Crystal  System  Functional  Remark  Isotropic part of the ²⁹Si hyperfine tensor [MHz]  Axial component b of the ²⁹Si hyperfine tensor (A∥ = a + 2b) [MHz]
c-elemental silicon  Fᵢ–Sn(Si) complex, charge 0, spin 1/2, about Cs symmetry, nucleus: Si with 3 Si at 2.33 Å and 1 Sn at 2.51 Å, 2.51 Å from the atom with the most spin  PBEsol on HSE06 geometries  this charge is never the stable one; probably depends on the cell's size; the isotropic part lacks core polarization  -29.3  -2.92